Simulation summary

r2SCAN gives Nd(HCO2)3 in R3m a rms displacement at 298 K (Nd, c) of 0.072 Å, a rms displacement at 298 K (Nd, perpendicular to c) of 0.077 Å, a rms displacement at 298 K (H, c) of 0.120 Å, a rms displacement at 298 K (H, perpendicular to c) of 0.241 Å, a rms displacement at 298 K (C, c) of 0.090 Å and a rms displacement at 298 K (C, perpendicular to c) of 0.117 Å. r²SCAN+rVV10 gives CsRb2Au3Sb2 in R-3m a rms displacement at 298 K (Cs, c) of 0.201 Å, a rms displacement at 298 K (Cs, perpendicular to c) of 0.168 Å, a rms displacement at 298 K (Rb, c) of 0.144 Å, a rms displacement at 298 K (Rb, perpendicular to c) of 0.165 Å, a rms displacement at 298 K (Au, c) of 0.170 Å and a rms displacement at 298 K (Au, perpendicular to c) of 0.191 Å. r²SCAN+U gives Ga2AlCrO6 in R3 a rms displacement at 298 K (Ga, c) of 0.061 Å, a rms displacement at 298 K (Ga, perpendicular to c) of 0.056 Å, a rms displacement at 298 K (Al, c) of 0.059 Å, a rms displacement at 298 K (Al, perpendicular to c) of 0.056 Å, a rms displacement at 298 K (Cr, c) of 0.053 Å and a rms displacement at 298 K (Cr, perpendicular to c) of 0.050 Å. r2SCAN gives CaLa2RhO6 in P21/c a rms displacement at 298 K (Rh, a) of 0.056 Å, a rms displacement at 298 K (Rh, b) of 0.056 Å, a rms displacement at 298 K (Rh, c) of 0.057 Å, a rms displacement at 298 K (O, a) of 0.088 Å, a rms displacement at 298 K (O, b) of 0.089 Å and a rms displacement at 298 K (O, c) of 0.091 Å. r2SCAN predicts that orthorhombic BeKO9P3 in P212121 has a rms displacement at 298 K (P, a) of 0.081 Å, a rms displacement at 298 K (P, b) of 0.087 Å, a rms displacement at 298 K (P, c) of 0.092 Å, a rms displacement at 298 K (O, a) of 0.114 Å, a rms displacement at 298 K (O, b) of 0.113 Å and a rms displacement at 298 K (O, c) of 0.121 Å. r2SCAN gives CuPtPS2 in Cmc21 a rms displacement at 298 K (Cu, a) of 0.102 Å, a rms displacement at 298 K (Cu, b) of 0.090 Å, a rms displacement at 298 K (Cu, c) of 0.102 Å, a rms displacement at 298 K (Pt, a) of 0.057 Å, a rms displacement at 298 K (Pt, b) of 0.057 Å and a rms displacement at 298 K (Pt, c) of 0.057 Å. r2SCAN gives rhombohedral HfRh2Sb2Zr in R3m a rms displacement at 298 K (Hf, c) of 0.061 Å, a rms displacement at 298 K (Hf, perpendicular to c) of 0.061 Å, a rms displacement at 298 K (Zr, c) of 0.061 Å, a rms displacement at 298 K (Zr, perpendicular to c) of 0.061 Å, a rms displacement at 298 K (Rh, c) of 0.063 Å and a rms displacement at 298 K (Rh, perpendicular to c) of 0.063 Å. r2SCAN predicts that Ba3Ga(BO3)3 in R-3 has a rms displacement at 298 K (Ba, c) of 0.082 Å, a rms displacement at 298 K (Ba, perpendicular to c) of 0.082 Å, a rms displacement at 298 K (Ga, c) of 0.065 Å, a rms displacement at 298 K (Ga, perpendicular to c) of 0.072 Å, a rms displacement at 298 K (B, c) of 0.073 Å and a rms displacement at 298 K (B, perpendicular to c) of 0.078 Å. r2SCAN predicts that SrRuF6 in P-1 has a rms displacement at 298 K (F, a) of 0.122 Å, a rms displacement at 298 K (F, b) of 0.120 Å and a rms displacement at 298 K (F, c) of 0.125 Å. r2SCAN predicts that hexagonal LaPdTl in P-62m has a rms displacement at 298 K (La, c) of 0.094 Å, a rms displacement at 298 K (La, perpendicular to c) of 0.103 Å, a rms displacement at 298 K (Pd, c) of 0.111 Å, a rms displacement at 298 K (Pd, perpendicular to c) of 0.113 Å, a rms displacement at 298 K (Tl, c) of 0.112 Å and a rms displacement at 298 K (Tl, perpendicular to c) of 0.100 Å. r²SCAN+rVV10 gives tetragonal BaS2Sr in P4/nmm a rms displacement at 298 K (Ba, c) of 0.099 Å, a rms displacement at 298 K (Ba, perpendicular to c) of 0.092 Å, a rms displacement at 298 K (Sr, c) of 0.092 Å, a rms displacement at 298 K (Sr, perpendicular to c) of 0.105 Å, a rms displacement at 298 K (S, c) of 0.100 Å and a rms displacement at 298 K (S, perpendicular to c) of 0.102 Å. r²SCAN+rVV10 predicts that C2H3N in Cmc21 has a rms displacement at 298 K (N, a) of 0.216 Å, a rms displacement at 298 K (N, b) of 0.190 Å and a rms displacement at 298 K (N, c) of 0.195 Å.